Crystal & Functional & Remark & Work of cleaving the perfect crystal on the boundary's planes [J/m²] \\
\hline
Σ9 (111)/(-1-15)[1-10] asymmetric tilt grain boundary in bcc Nb & r²SCAN & not checked against measurements & 5.07 \\
(32-53) twin in WC-type TaN & r²SCAN & not checked against measurements & 7.11 \\